Ag₂Al₂STeSe₂ (C2, No. 5) by DFT-LDA (remark: doubtful: it includes the strain energy of another functional's geometry) → Ag₂Al₂STe₃–Ag₂Al₂SSe₃ mixing energy (C2 endmembers as reference) 5.391 meV per atom